HSE06 hybrid DFT predicts that missing O atom with 2 H atoms added, near the boundary of amorphous SiO₂ on amorphous InGaZnO₄ (1.3 Å into the a-InGaZnO₄ from interface 1) (remark: one site in one model; a lower structure may be missing; the passivant doesn't stay bonded at the defect; includes a wider rearrangement of the stack; an unsure charge correction; not checked against measurements) has a binding energy, positive = bound, referenced to 2 separate H interstitial atoms 6.0 Å into the amorphous InGaZnO₄, at E_F = E_V(a-InGaZnO₄) of -0.37 eV and a binding energy of 2 H atoms relative to separate interstitials 6.0 Å into amorphous InGaZnO₄ (positive if bound), Fermi level in the middle of the amorphous InGaZnO₄ band gap of -0.37 eV.